We ran PW91 on Li₂MnO₈V₃ [R3m] (pressure: 8 GPa) (remark: doubtful: the gap is so narrow that the bands may be inverted) and found that its electron effective mass m* is 1.63 m_e.
We ran DFT-PBE on Ge₂PbSi [P4̄m2] (remark: doubtful: differences from other cells or methods may come from unequal k-meshes, smearings or other settings) and found that its bulk modulus B is 50 GPa.
We ran DFT-PBEsol on a freestanding sheet of Pt₃S₂Se₃Te (both in-plane lattice constants changed by -2%) and found that its ionization potential (IP) is 5.52 eV.
When BiSbSTe2 [R3m] is calculated with PBE+D3(BJ), the a is 4.193 Å, the cell length c is 29.16 Å, the mass per unit volume is 6.933 g/cm^3 and the average nearest-neighbor distance ⟨dNN⟩ is 2.964 Å.
When Hf₂Se₅Te₃Zr₂ [Pm] (under biaxial strain of +2.4% in the (100) plane) is calculated with PBE+D3(BJ), the electronic density of states near the Fermi level (within about 0.4 eV) is 0.205 states/eV per atom, the energy relative to the unstrained structure is 6.444 meV/atom and the mean in-plane stress (negative in compression) is 1.620 GPa.
We ran DFT-PBEsol on B2 CuPd [Pm3̄m] and found that its mean magnitude of the group velocity on the Fermi surface is 3.726 10⁵ m/s, its direction-averaged Drude plasma frequency is 5.942 eV and its ρ0λ averaged over transport directions is 8.715 10⁻¹⁶ Ω m².
We ran HSE06@PBE on α-F₄PbSn and found that its calculated energy band gap is 4.24 eV. As measured, F4PbSn (fluorite, Fm-3m) has a band gap of 3.5 eV (quenched to room temperature).
We ran DFT-PBE on MnRh [Pm3̄m] (under biaxial strain of +1% in the (001) plane) and found that its net magnetization is 2.02 μ_B/atom.
We ran DFT-PBE on AlAsGa₄PSb₃ [Cm] (+1.5% axial strain in the [001] direction) and found that its a is 14.00 Å, its lattice parameter b is 4.217 Å, its cell length c is 10.51 Å, its mass per unit volume is 4.797 g/cm^3, its average nearest-neighbor distance ⟨dNN⟩ is 2.539 Å and its distance from arsenic to the closest atom in its first coordination shell is 2.524 Å.
When C₅GeSi₄Sn₂ [Pm] (+2.4% axial strain in the [100] direction) is calculated with DFT-PBEsol, the electronic density of states near the Fermi level (within about 0.4 eV) is 0.098 states/eV per atom, the energy relative to the unstrained structure is 4.509 meV/atom and the uniaxial tensile stress (negative in compression) is 4.628 GPa.
When O₄TiW [P4̄2₁m] (under biaxial strain of +1.5% in the (001) plane) is calculated with DFT-PBEsol (remark: doubtful: the average over energy may be far from the value at the Fermi level itself, and can even change the other way), the electronic density of states near the Fermi level (within about 0.4 eV) is 0.464 states/eV per atom.
When ClCo₂N [P3m1] is calculated with DFT (r2SCAN) (remark: doubtful: it includes the strain energy of another functional's geometry), the formation energy is -0.06 eV/atom.